First-principles data

At the HSE06 on r²SCAN+rVV10 geometries level, an isolated slab with 6 metal-atom layers built from bulk ferroelectric Pca21 ZrO2 in the (101) orientation (polar axis c, with 3 H2O taken up on each face and 1 × (H⁺ taken off on the positive face and H⁺ added on the negative face) per 37 Å² cell) (remark: this method missed its lab check; sensitive to the arrangement of H; the k-mesh can miss a band edge) shows an ionization energy from the bulk VBM at the positive polar surface of 6.17 eV.